DFT results

* RbAuTe (space group Pmma): DFT-PBE ΔEf -0.7 eV atom⁻¹
* KNaO (space group P-62m, no. 189): DFT-r2SCAN ΔEf -1.2 eV atom⁻¹